First-principles data

BN [P-6m2], neutral N vacancy (site 1 of 2), 48-atom cell
functional: r2SCAN+rVV10
average nearest-neighbor outward relaxation at the defect site: -0.104 Å
max. displacement of host atoms: 0.104 Å

tetragonal YPt2Ge2 [P4/nmm], neutral Pt vacancy (4-fold site), 30-atom cell
functional: GGA-PBEsol
average nearest-neighbor outward relaxation at the defect site: -0.226 Å
max. displacement of host atoms: 0.229 Å

Mn2Pd9Al [P4/mmm], neutral Pd vacancy (site 1 of 4), 48-atom cell
functional: GGA-PBEsol
average nearest-neighbor outward relaxation at the defect site: -0.056 Å
max. displacement of host atoms: 0.095 Å

monoclinic Ga5Al3As7Sb [Pm], neutral As vacancy (site 2 of 7), 32-atom cell
functional: r2SCAN meta-GGA
average nearest-neighbor outward relaxation at the defect site: -0.165 Å
max. displacement of host atoms: 0.612 Å

trigonal TaNbMo5P7 [P3m1], neutral Mo vacancy (site 2 of 5), 42-atom cell
functional: r2SCAN meta-GGA
average nearest-neighbor outward relaxation at the defect site: -0.063 Å
max. displacement of host atoms: 0.068 Å

tetragonal NbCo9Al2 [P4/mmm], neutral Co vacancy (site 3 of 4), 48-atom cell
functional: GGA-PBEsol
average nearest-neighbor outward relaxation at the defect site: -0.018 Å
max. displacement of host atoms: 0.036 Å

rhombohedral LuScB2O6 [R-3], neutral Sc vacancy, 40-atom cell
functional: r2SCAN meta-GGA
average nearest-neighbor outward relaxation at the defect site: 0.161 Å
max. displacement of host atoms: 0.176 Å

trigonal WMoCuAl9 [P312], neutral Al vacancy (site 1 of 4), 36-atom cell
functional: r2SCAN meta-GGA
average nearest-neighbor outward relaxation at the defect site: -0.043 Å
max. displacement of host atoms: 0.302 Å

monoclinic SrCa2Cu2 [Cc], neutral Cu on the Ca site (3-fold site), 30-atom cell
functional: r2SCAN meta-GGA
average nearest-neighbor outward relaxation at the defect site: 0.003 Å
max. displacement of host atoms: 0.222 Å

orthorhombic CaH2F4 [Fddd], neutral F vacancy, 28-atom cell
functional: HSE06 hybrid DFT
average nearest-neighbor outward relaxation at the defect site: -0.605 Å
max. displacement of host atoms: 0.617 Å

tetragonal TiPd3 [I4/mmm], neutral Ti vacancy, 32-atom cell
functional: r2SCAN meta-GGA
average nearest-neighbor outward relaxation at the defect site: 0.002 Å
max. displacement of host atoms: 0.015 Å

HgZn3S4 [Pm], neutral S vacancy (site 4 of 4), 32-atom cell
functional: HSE06 hybrid DFT
average nearest-neighbor outward relaxation at the defect site: -0.175 Å
max. displacement of host atoms: 0.753 Å